Calculated properties

formula  case  method  remark  0 K thermochemical threshold energy [eV]
the gas-phase ion-pair formation e⁻ + TiCl4(thf) → TiCl4⁻ + THF⁺ + e⁻  thf: tetrahydrofuran  PBE0-D3(BJ)//ωB97X-D3(BJ)  not checked against measurements  6.78
gas-phase dissociative ionization e⁻ + ZrCl3(hmds) → ZrCl2(hmds) + Cl⁺ + 2 e⁻  hmds: bis(trimethylsilyl)amido  B2GP-PLYP-D3(BJ)//ωB97X-D3(BJ)  not checked against measurements  17.95
gas-phase ion-pair formation e⁻ + Mg(NHMe)(NEtMe) → Mg(NHMe)⁻ + NEtMe⁺ (rearranged) + e⁻  -  r2SCAN-D4//ωB97X-D3(BJ)  not checked against measurements  7.07
gas-phase dissociative electron attachment e⁻ + YH(tBu)2 → Y(tBu)2⁻ (rearranged) + H  -  PBE0-D3(BJ)//ωB97X-D3(BJ)  not checked against measurements  2.20
gas-phase dissociative ionization e⁻ + BMe2(SiMe3) → BMe(SiMe3) + CH3⁺ + 2 e⁻  -  r2SCAN-D4//ωB97X-D3(BJ)  not checked against measurements  14.06
gas-phase dissociative ionization e⁻ + InMe(Me-amd) → In(Me-amd) + CH3⁺ + 2 e⁻  Me-amd: N,N'-dimethylacetamidinato  CCSD(T)//ωB97X-D3(BJ)  not checked against measurements  10.68
gas-phase dissociative electron attachment e⁻ + SiCl3(iPr-amd) → SiCl2(iPr-amd)⁻ (rearranged) + Cl  iPr-amd: N,N'-diisopropylacetamidinato  ωB97M-V//ωB97X-D3(BJ)  not checked against measurements  2.41
gas-phase dissociative ionization e⁻ + WCl5(OtBu) → WCl4(OtBu)⁺ + Cl + 2 e⁻  -  PBE0-D3(BJ)//ωB97X-D3(BJ)  not checked against measurements  10.07
the gas-phase ion-pair formation e⁻ + Co(vtms)(CO)(NO) → Co(vtms)(NO)⁻ + CO⁺ + e⁻  vtms: vinyltrimethylsilane  B2GP-PLYP-D3(BJ)//ωB97X-D3(BJ)  not checked against measurements  14.56
gas-phase dissociative electron attachment e⁻ + V(NtBu)Br3 → V(NtBu)Br2⁻ + Br  -  B2GP-PLYP-D3(BJ)//ωB97X-D3(BJ)  not checked against measurements; the double hybrid and the other functionals disagree  1.80
gas-phase ion-pair formation e⁻ + In(OH)(Me-amd)2 → In(OH)(Me-amd)⁺ + Me-amd⁻ + e⁻  Me-amd: N,N'-dimethylacetamidinato  r2SCAN-D4//ωB97X-D3(BJ)  not checked against measurements  7.70
the gas-phase dissociative electron attachment e⁻ + InMe(NEt2) → InMe + NEt2⁻  -  CCSD(T)//ωB97X-D3(BJ)  not checked against measurements  0.36
gas-phase dissociative ionization e⁻ + MoO2(NMe2)2 → MoO2(NMe2) + NMe2⁺ (rearranged) + 2 e⁻  -  ωB97M-V//ωB97X-D3(BJ)  not checked against measurements  9.01
gas-phase dissociative ionization e⁻ + LaH(OiPr)2 → La(OiPr)2 + H⁺ + 2 e⁻  -  B2GP-PLYP-D3(BJ)//ωB97X-D3(BJ)  not checked against measurements  16.22
gas-phase dissociative ionization e⁻ + CoCp(C2Me2) → Co(C2Me2) + Cp⁺ + 2 e⁻  C2Me2: 2-butyne  r2SCAN-D4//ωB97X-D3(BJ)  not checked against measurements; a ground state's spin is unsure  12.33
gas-phase dissociative ionization e⁻ + MoO2(NMe2) → MoO2 + NMe2⁺ (rearranged) + 2 e⁻  -  PBE0-D3(BJ)//ωB97X-D3(BJ)  not checked against measurements  9.68